We ran DFT-r2SCAN on In2Al4AsPSb4 (Cm, No. 8) and found that its energy of mixing from InAl2PSb2 and InAl2AsSb2 in the P3m1 structure is -0.347 meV/atom.